{"compound": "Zn₂Ge₂SbAs₃", "space_group": "C2, monoclinic", "method": "MACE-MPA-0 (machine-learned potential)", "bulk modulus [GPa]": 59}